{"compound": "Cu2MnSnS4 (copper manganese tin sulfide)", "space_group": "Aem2", "system": "in the Cu2HgSnS4 lattice", "lab value": "unstrained Cu2MnSnS4 (stannite, I-42m): band gap 1.59 eV (direct)", "method": "DFT-HSE06", "computed E_gap [eV]": 0.00}